Computed values

O3SnZn [R32], P = 7.5 GPa
functional: LDA+U
average electron effective mass: 0.22 m₀

AlBiO3 [R3m], (0001) biaxial strain, ε = +1.2%
functional: HSE06@PBE
calculated smallest valence-to-conduction band gap at the same k-point: 4.147 eV

ordered Cd0.125Zn0.875O [Amm2]
functional: AM05
calculated smallest valence-to-conduction band gap at the same k-point: 0.632 eV

L12 InMg3
functional: PBEsol
elastic stiffness coefficient c44: 21.81 GPa
Hill-averaged Poisson ratio: 0.292
longitudinal wave speed c_L in a polycrystal: 4.473 km s⁻¹
shear sound speed (polycrystalline): 2.426 km s⁻¹
Debye temperature from elastic constants: 287.3 K